With r2SCAN+rVV10, we obtain for the band of the Hf-O stretch of OH bonded to Hf (mixed with the motion of the slab's own bonds; the highest in wavenumber of 3 such; one mode per cell) at the reacting site before the step Hf-O-H* + InMe3 → Hf-O-InMe2* + CH4 (earlier: HfCl4 binds at O-H and loses Cl as HCl, then H2O replaces the grafted group's Cl with OH, releasing HCl (three times)) on alpha-cristobalite SiO2 (101) surface carrying 4.9 × 10¹⁴ single silanols/cm² (cell area 1.6 nm²) (remark: less sure, as it couples to atoms that were held) a portion of the band attributable to the stated motion of 75 %.